Simulation summary

Sr2Mg3Cd (R-3m) by r2SCAN meta-GGA => ρ_el-ph (T = 300 K, lowest-resistivity direction) 20.96 μΩ-cm
Nb-Pd-Au compound NbPdAu (Imm2) by GGA-PBEsol => ρ_el-ph (T = 300 K, lowest-resistivity direction) 13.25 μΩ-cm, ratio of the largest to the smallest principal resistivity 2.30, phonon-limited electrical resistivity at 77 K from the Ziman formula 2.95 μΩ-cm, temperature coefficient of resistivity (TCR) due to electron-phonon scattering at 300 K 0.36 % per K, Drude transport lifetime τ_tr at T = 300 K 10.1 fs, Drude plasma frequency ω_p from PBEsol 5.09 eV
rock-salt ZrC (Fm-3m) by GGA-PBEsol => ρ_el-ph (T = 300 K, lowest-resistivity direction) 16.07 μΩ-cm, ratio of the largest to the smallest principal resistivity 1.00, phonon-limited electrical resistivity at 77 K from the Ziman formula 0.79 μΩ-cm, temperature coefficient of resistivity (TCR) due to electron-phonon scattering at 300 K 0.52 % per K, Drude transport lifetime τ_tr at T = 300 K 29.6 fs, Drude plasma frequency ω_p from PBEsol 3.21 eV
YMgPd2 (Fm-3m) by GGA-PBEsol => ρ_el-ph (T = 300 K, lowest-resistivity direction) 14.80 μΩ-cm, ratio of the largest to the smallest principal resistivity 1.00, phonon-limited electrical resistivity at 77 K from the Ziman formula 3.29 μΩ-cm, temperature coefficient of resistivity (TCR) due to electron-phonon scattering at 300 K 0.34 % per K, Drude transport lifetime τ_tr at T = 300 K 8.6 fs, Drude plasma frequency ω_p from PBEsol 6.20 eV
technetium nitride Tc3N (P-6m2) by GGA-PBEsol => ρ_el-ph (T = 300 K, lowest-resistivity direction) 11.55 μΩ-cm, ratio of the largest to the smallest principal resistivity 1.57, square-wire resistivity ρ (w = 8 nm, T = 300 K) 14.9 μΩ-cm
LaCu2Ge2 (I4/mmm) by GGA-PBEsol => ρ_el-ph (T = 300 K, lowest-resistivity direction) 11.89 μΩ-cm, ratio of the largest to the smallest principal resistivity 1.28, square-wire resistivity ρ (w = 8 nm, T = 300 K) 24.8 μΩ-cm
strontium silver arsenide SrAg2As2 (I4/mmm) by GGA-PBEsol => ρ_el-ph (T = 300 K, lowest-resistivity direction) 73.09 μΩ-cm, ratio of the largest to the smallest principal resistivity 1.08, phonon-limited electrical resistivity at 77 K from the Ziman formula 16.33 μΩ-cm, temperature coefficient of resistivity (TCR) due to electron-phonon scattering at 300 K 0.34 % per K, Drude transport lifetime τ_tr at T = 300 K 4.5 fs, Drude plasma frequency ω_p from PBEsol 3.76 eV
yttrium aluminum germanide YAl2Ge2 (P-3m1) by GGA-PBEsol => ρ_el-ph (T = 300 K, lowest-resistivity direction) 11.58 μΩ-cm, ratio of the largest to the smallest principal resistivity 8.31, phonon-limited electrical resistivity at 77 K from the Ziman formula 2.60 μΩ-cm, temperature coefficient of resistivity (TCR) due to electron-phonon scattering at 300 K 0.37 % per K, Drude transport lifetime τ_tr at T = 300 K 13.3 fs, Drude plasma frequency ω_p from PBEsol 4.74 eV